Computed values

Compound	Space group	System	Method	Remark	Result
Mn2SSe	C222	-	RPBE	doubtful	hole mass (harmonic mean over directions) 1.791 m_e
h-BN	P63/mmc	+0.8% uniaxial strain along [11-20]	LDA	doubtful	hole mass (harmonic mean over directions) 0.886 m_e
Ge3N4	P31c	-2.4% biaxial strain in the (0001) plane, other dimensions held	PBE	doubtful	hole mass (harmonic mean over directions) 1.469 m_e; energy relative to the unstrained cell 19.36 meV/atom
KLaZr2O6	Amm2, orthorhombic	-	r2SCAN	-	hole mass (harmonic mean over directions) 1.424 m_e
PbSnO2	-	two-dimensional crystal, uniaxial strain of +2% in the sheet plane, transverse to the shortest primitive vector, no Poisson relaxation	PBE	doubtful	hole mass (harmonic mean over directions) 3.955 m_e
WMoTe4	C2/m	+1.5% uniaxial strain along [010], other dimensions held	rev-vdW-DF2	-	hole mass (harmonic mean over directions) 1.424 m_e; energy relative to the unstrained cell 2.114 meV/atom; uniaxial stress, positive in tension 1.826 GPa
BaAg2S2	P-3m1	-	PBE+D3(BJ)	-	hole mass (harmonic mean over directions) 0.336 m_e
Ga4InN5	R-3m, rhombohedral	biaxially strained by +1% in the (0001) plane	PBEsol	-	hole mass (harmonic mean over directions) 0.641 m_e; energy relative to the unstrained cell 3.185 meV/atom; mean in-plane stress, positive in tension 4.994 GPa
Pb2STe	Pm	-	PBE	-	hole mass (harmonic mean over directions) 0.174 m_e
Zn5S3Se2	Cm, monoclinic	+3% [001] uniaxial strain, lateral dimensions fixed	PBE	-	hole mass (harmonic mean over directions) 0.304 m_e; energy relative to the unstrained cell 6.623 meV/atom; uniaxial stress, positive in tension 3.405 GPa
GeSi2	Cm, monoclinic	ε_[001] = -0.75%, uniaxial	GFN1-xTB (tight binding)	-	hole mass (harmonic mean over directions) 0.274 m_e; energy relative to the unstrained cell 0.372 meV/atom; uniaxial stress, positive in tension -0.684 GPa
MgZnSi2N4	Pc, monoclinic	-	TPSS	-	hole mass (harmonic mean over directions) 1.138 m_e
Y4CdAs4S	R3m	+1% uniaxial strain along [0001]	PBE	-	hole mass (harmonic mean over directions) 1.757 m_e; energy relative to the unstrained cell 0.365 meV/atom; uniaxial stress, positive in tension 0.383 GPa
LaBi2FeO6	R3, rhombohedral	-	PBEsol	doubtful	hole mass (harmonic mean over directions) 2.042 m_e
HfSi5C6	P3m1	-	GFN1-xTB (tight binding)	-	hole mass (harmonic mean over directions) 1.944 m_e; shear modulus (Hill average) 43.22 GPa; Young's modulus (Hill average) 119.8 GPa; elastic constant C11 342.6 GPa; elastic constant C12 108.7 GPa
In8P3As5	P2, monoclinic	-	LAK	-	hole mass (harmonic mean over directions) 0.145 m_e